Computed values

Calculations on Al1 Ga4 Zn4 (I4/mmm) with DFT (r2SCAN) yield a unscreened plasma energy of free electrons of 10.77 eV, a least unscreened plasma energy over polarisations of 10.64 eV, a lowest plasmon of 13.67 eV, a plasmonic quality −ε1/ε2 at 633 nm of 1.5, a sunlight absorbed by an opaque piece of 10 % and a daylight through a 10 nm film of 8 %.

With DFT (r2SCAN), we obtain for Al2 Ga2 Mg3 (Immm) an elastic constant (C44) of 24.1 GPa, an elastic constant (C55) of 18.7 GPa and an elastic constant (C66) of 25.2 GPa.

Calculations on C2H9AgN2O2 (P21/c) with r2SCAN+rVV10 shifted to the HSE06 gap yield a refractive index at 589 nm (along b) of 1.63, a refractive index at 589 nm (at 34° from a) of 1.68 and a refractive index at 589 nm (at 17° from c) of 1.80.

With DFT (r2SCAN), we obtain for La2 Mn1 Sc1 Se5 (Cmc21) a states at the Fermi level of 0.48 per eV per atom.